DFT results

According to optB86b-vdW on r2SCAN geometries, Sb in solid solution in titanium monosilicide [Pnma] (chemical potentials bounded by the elemental phases or spontaneous vacancy formation, competing compounds not considered) (remark: the same calculation in r2SCAN missed its lab check) has an equilibrium activation energy Q for diffusion via Si vacancies in the Ti-rich limit, measured from its lowest-energy site of 4.04 eV and an equilibrium activation energy Q for diffusion via Si vacancies in the Si-rich limit, measured from its lowest-energy site of 5.59 eV.